[r2SCAN meta-GGA] VIr5P (space group P4/mmm, no. 123): bulk modulus B = 319 GPa